Calculated properties

We ran GGA-PBE on the (110) surface of ZnNiNb3 (I4mm) (4.7 Å slab) and found that its WF is 4.4 eV.

When the (11-20) surface of zinc silicon nitride (P3m1) (6.1 Å slab) is calculated with LDA, the computed minimum direct energy gap is 1.310 eV.